Calculations on a (01-12)-oriented surface of AgBeGaO3 in R3m, No. 160 with DFT (r2SCAN) yield a surface energy σ of 1.14 J/m².